Simulation summary

Si(100) slab with HCl uptake of 0.8 molecules per square nanometre, built from the bare p(2×2) surface with buckled dimers (simulation cell with a 1.18 nm² cross-section parallel to the surface) was studied in r2SCAN+rVV10 (remark: this method missed its lab check on level shifts), where its slab VBM vs. vacuum equals -5.44 eV and its E$_{LUMO}$ − E$_{vac}$ of the slab equals -4.89 eV.

Within r2SCAN+rVV10, an inhibitor layer of butanethiol (bound by BuSH + OH* → C4H9S* + H2O) on amorphous SiO$_{2}$ with 4.1 OH/nm² (lateral cell area 1.45 nm², 0.7 molecules per square nanometre) (remark: one patch of a glass that a learned potential made; the slab has a lower form; this layer may not form) is found to have a HOMO level of the slab relative to vacuum of -6.72 eV and an E$_{CBM}$ − E$_{vac}$ of the slab of -2.07 eV.

The etch step (*C)SiH3 + H(g) → *CH + SiH3(g) (H• breaking the last Si-C back bond, from the C side; once the site has reacted with 2 H2) on (0001) face of 4H-SiC with one hydrogen atom bonded to every surface silicon atom (computational cell spanning 0.98 nm² in the surface plane) was studied in r2SCAN+rVV10 (remark: on the hexagonally stacked one of this polytype's two terraces), where its energy of the highest occupied state of the initial slab, referenced to vacuum equals -6.03 eV and its slab LUMO energy vs. vacuum before the reaction step equals -3.22 eV.

an initially uncovered monoclinic-phase ZrO$_{2}$ ($\bar{1}$11) facet following adsorption of 10.5 HCl per square nanometre (simulation cell with a 1.33 nm² cross-section parallel to the surface) was studied in r2SCAN+rVV10 (remark: a rebuilt layer, which a real surface needn't reach), where its slab VBM vs. vacuum equals -7.10 eV and its E$_{LUMO}$ − E$_{vac}$ of the slab equals -3.52 eV.

The etch step (*N)2(*NH)Si(SH) + HF(g) + H2O(g) → (*N)2(*NH)SiF + H2O(g) + H2S(g) (HF replacing SH, with H2O as the proton's relay) on β-Si$_{3}$N$_{4}$(0001) slab capped with 6.0 NH$_{2}$/nm² and 6.0 NH/nm² (computational cell spanning 1.50 nm² in the surface plane) was studied in r2SCAN+rVV10, where its energy of the highest occupied state of the initial slab, referenced to vacuum equals -4.55 eV, its slab LUMO energy vs. vacuum before the reaction step equals -0.64 eV and its Δμ$_{z}$ per cell (TS − initial surface, z pointing out of the surface) equals 0.08 e Å.

An inhibitor layer of (dimethylamino)trimethylsilane (bound by SiMe3(NMe2) + H* → SiC3H9* + C2H7N) on amorphous WO$_{3}$, OH coverage 4.1 nm⁻² (native WOx model) (lateral cell area 1.46 nm², 0.7 molecules per square nanometre) was studied in r2SCAN+rVV10 (remark: one patch of a glass that a learned potential made; sensitive to the site), where its HOMO level of the slab relative to vacuum equals -7.63 eV and its E$_{CBM}$ − E$_{vac}$ of the slab equals -4.95 eV.

Within r2SCAN+rVV10, a full inhibitor layer of CF3COOH (bound by CF3COOH + OH* → C2O2F3* + H2O) on amorphous Al2O3 with 7.2 OH per nm² (1.11 nm² cell, 3.6 molecules per nm²) (remark: one patch of a glass that a learned potential made; the slab has a lower form) is found to have a HOMO level of the slab relative to vacuum of -8.15 eV and an E$_{CBM}$ − E$_{vac}$ of the slab of -3.46 eV.

The etch step (*Ge)2(*GeH)GeF + H2O(g) → (*Ge)2GeF(OH) + *GeH2 (H2O breaking the Ge-Ge dimer bond) on Ge(100)-(2×1), with one H on each dimer atom (1.28 nm² cell) was studied in r2SCAN+rVV10 (remark: its k-points omit Γ, so the gap may be too wide), where its energy of the highest occupied state of the initial slab, referenced to vacuum equals -5.22 eV and its slab LUMO energy vs. vacuum before the reaction step equals -3.83 eV.

Within r2SCAN+rVV10, the etch step (*Ge)(*GeH)(*Si)SiH + HCl(g) → (*GeH)(*Si)SiHCl + *GeH (HCl breaking the Si-Ge back bond) on H/Si$_{0.5}$Ge$_{0.5}$(100)-(2×1) at a coverage of one H on each dimer atom (scission of the 2.40 Å bond at the Si center initially coordinated by one H (1.49 Å), one Si (2.36 Å) and two Ge (2.40, 2.45 Å), 1.22 nm² cell) (remark: its k-points omit Γ, so the gap may be too wide; one random arrangement of the alloy) is found to have an energy of the highest occupied state of the initial slab, referenced to vacuum of -5.06 eV and a slab LUMO energy vs. vacuum before the reaction step of -3.38 eV.

Within r2SCAN+rVV10, the surface obtained by adsorbing 0.9 HF per nm² on the bare (101) face of anatase TiO$_{2}$ (simulation cell with a 1.16 nm² cross-section parallel to the surface) is found to have a slab VBM vs. vacuum of -7.83 eV and an E$_{LUMO}$ − E$_{vac}$ of the slab of -5.08 eV.

initially bare wurtzite ZnO(10$\bar{1}$0) after replacing 4.5 O per nm² by 2 Br apiece (simulation cell with a 1.34 nm² cross-section parallel to the surface) was studied in r2SCAN+rVV10 (remark: a rebuilt layer, which a real surface needn't reach), where its slab VBM vs. vacuum equals -6.29 eV and its E$_{LUMO}$ − E$_{vac}$ of the slab equals -5.18 eV.

The reaction GaCH3(g) → GaCH3* (adsorption of a growth species) on clean (110) GaP (calculated in a cell of 1.25 square nanometers) was studied in r2SCAN+rVV10 (remark: its k-points omit Γ, so the gap may be too wide), where its highest occupied level of the slab (before adsorption, relative to vacuum) equals -5.79 eV, its lowest unoccupied level of the slab (before adsorption, relative to vacuum) equals -3.92 eV, its highest occupied level of the slab (with the molecule adsorbed, relative to vacuum) equals -5.42 eV and its lowest unoccupied level of the slab (with the molecule adsorbed, relative to vacuum) equals -3.61 eV.

monolayer MoS$_{2}$ with O_S substitutions at a density of 8.6 nm⁻² (simulation cell with a 1.40 nm² cross-section parallel to the surface) was studied in HSE06//r2SCAN+rVV10, where its slab VBM vs. vacuum equals -6.59 eV and its E$_{LUMO}$ − E$_{vac}$ of the slab equals -5.71 eV.

amorphous HfO2 with 6.7 OH per nm², after adsorbing 0.8 HCl per nm² (1.20 nm² cell) was studied in HSE06//r2SCAN+rVV10 (remark: a rebuilt layer, which a real surface needn't reach; one patch of a glass that a learned potential made), where its slab VBM vs. vacuum equals -6.71 eV and its E$_{LUMO}$ − E$_{vac}$ of the slab equals -1.42 eV.

Within r2SCAN+rVV10, the etch step (*N)2(*NH)GaCl → the surface without it + GaCl(g) (GaCl leaving; once the site has reacted with 1 HCl) on unpassivated GaN(10$\bar{1}$0) surface (computational cell spanning 0.99 nm² in the surface plane) is found to have an energy of the highest occupied state of the initial slab, referenced to vacuum of -6.34 eV, a slab LUMO energy vs. vacuum before the reaction step of -4.35 eV, a top of the slab's occupied states relative to vacuum at the end of the step, with any evolved gas removed of -5.53 eV and a position of the slab's lowest empty electronic level after the step and loss of any gaseous product (vacuum level set to zero) of -5.02 eV.